- BeZnSe₂ (Pmc2₁, no. 26): r2SCAN G-modulus 40.0 GPa, elastic modulus 101 GPa, negative ratio of transverse to axial strain 0.26, density ρ 4.86 g/cm3, bulk modulus 71.5 GPa, universal anisotropy index A^U 0.20
- W₂BiAgO₈ (I4̄, no. 82): r2SCAN G-modulus 27.8 GPa, elastic modulus 75.5 GPa, negative ratio of transverse to axial strain 0.36, density ρ 8.34 g/cm3, bulk modulus 89.5 GPa, universal anisotropy index A^U 0.70
- CaY₂CBi (P4/mmm, no. 123): r2SCAN G-modulus 52.6 GPa, elastic modulus 126 GPa, negative ratio of transverse to axial strain 0.20, density ρ 6.04 g/cm3, bulk modulus 68.1 GPa, universal anisotropy index A^U 0.17
- Co₃Ni₃S₈ (R3̄m, no. 166): r2SCAN G-modulus 58.2 GPa, elastic modulus 152 GPa, negative ratio of transverse to axial strain 0.31, density ρ 5.00 g/cm3, bulk modulus 133 GPa, universal anisotropy index A^U 0.04
- Rh₂Ca₂Ge (Fdd2, no. 43): r2SCAN G-modulus 27.4 GPa, elastic modulus 73.0 GPa, negative ratio of transverse to axial strain 0.33, density ρ 5.70 g/cm3, bulk modulus 72.5 GPa, universal anisotropy index A^U 0.10
- LaMgNiGe2 (P4/nmm): r2SCAN G-modulus 55.3 GPa, elastic modulus 137 GPa, negative ratio of transverse to axial strain 0.24, density ρ 6.22 g/cm3, bulk modulus 86.1 GPa, universal anisotropy index A^U 0.15
- AuPd₅As₂ (Immm, no. 71): r2SCAN G-modulus 27.2 GPa, elastic modulus 76.7 GPa, negative ratio of transverse to axial strain 0.41, density ρ 11.1 g/cm3, bulk modulus 144 GPa, universal anisotropy index A^U 2.0
- VGe (Cmcm, no. 63): r2SCAN G-modulus 89.4 GPa, elastic modulus 214 GPa, negative ratio of transverse to axial strain 0.20, density ρ 6.95 g/cm3, bulk modulus 117 GPa, universal anisotropy index A^U 0.83
- ZnAgPS₄ (I4̄, no. 82): r2SCAN G-modulus 16.4 GPa, elastic modulus 43.5 GPa, negative ratio of transverse to axial strain 0.32, density ρ 3.54 g/cm3, bulk modulus 40.4 GPa, universal anisotropy index A^U 0.80 [expt.: ZnAgPS4 (orthorhombic, Pna21): density 3.829 g/cm³ (calculated from X-ray cell)]
- InAgCu₆ (P6̄m2, no. 187): r2SCAN G-modulus 37.0 GPa, elastic modulus 102 GPa, negative ratio of transverse to axial strain 0.37, density ρ 9.37 g/cm3, bulk modulus 132 GPa, universal anisotropy index A^U 0.51
- Ru₇Ca₂O₁₈ (P1̄, no. 2): r2SCAN G-modulus 57.3 GPa, elastic modulus 149 GPa, negative ratio of transverse to axial strain 0.30, density ρ 5.75 g/cm3, bulk modulus 123 GPa, universal anisotropy index A^U 1.6
- Ir₂MgB₂ (Fddd, no. 70): r2SCAN G-modulus 55.7 GPa, elastic modulus 152 GPa, negative ratio of transverse to axial strain 0.36, density ρ 10.4 g/cm3, bulk modulus 172 GPa, universal anisotropy index A^U 3.0
- InAu₄La₂Si₃ (P4̄m2, no. 115): r2SCAN G-modulus 38.3 GPa, elastic modulus 103 GPa, negative ratio of transverse to axial strain 0.34, density ρ 10.1 g/cm3, bulk modulus 106 GPa, universal anisotropy index A^U 0.61
- SnZn₂Rh₄V (P4/mmm, no. 123): r2SCAN G-modulus 78.0 GPa, elastic modulus 207 GPa, negative ratio of transverse to axial strain 0.33, density ρ 10.4 g/cm3, bulk modulus 200 GPa, universal anisotropy index A^U 0.64
- W₂Ta (I4/mmm, no. 139): r2SCAN G-modulus 128 GPa, elastic modulus 334 GPa, negative ratio of transverse to axial strain 0.30, density ρ 18.4 g/cm3, bulk modulus 280 GPa, universal anisotropy index A^U 0.04
- PdIrY₂Si₄ (Amm2, no. 38): r2SCAN G-modulus 50.7 GPa, elastic modulus 135 GPa, negative ratio of transverse to axial strain 0.33, density ρ 6.81 g/cm3, bulk modulus 131 GPa, universal anisotropy index A^U 0.19